Calculated properties

We ran PET-OMat-S (machine-learned potential) on La2Si2Te (R-3m, rhombohedral) and found that its lowest optical phonon at the zone centre (negative if imaginary) is 96.38 cm⁻¹.

We ran PBEsol on AgAsSe (Pnma) and found that its lowest optical phonon at the zone centre (negative if imaginary) is 19.55 cm⁻¹.